* reaction Al(acac)Cl* → Al(acac)* + Cl* on RuAl(110), acac: acetylacetonate: non-spin-polarized r²SCAN+rVV10//rev-vdW-DF2 in VASP (remark: the same calculation in rev-vdW-DF2 missed its lab check; these minima needn't be the lowest) forward barrier from the local minimum just before the transition state 0.234 eV, reverse barrier from the local minimum just after the transition state 0.109 eV
* SiClF$_2$* → SiF$_2$* + Cl* on Mo$_5$Si$_3$(110): non-spin-polarized r²SCAN+rVV10//rev-vdW-DF2 in VASP (remark: the same calculation in rev-vdW-DF2 missed its lab check; these minima needn't be the lowest) forward barrier from the local minimum just before the transition state 0.391 eV, reverse barrier from the local minimum just after the transition state 0.341 eV